DFT results

## ordered Ge₀.₅Sn₀.₂₅Si₀.₂₅O₂ (#47), +2% strain applied along the [001] axis
HSE06 results
calculated band gap Eg: 3.4 eV

## ordered HfTa₀.₅Nb₀.₅S₄ (#156)
HSE06 results
density of states within about 0.4 eV of the Fermi energy: 0.283 states/eV per atom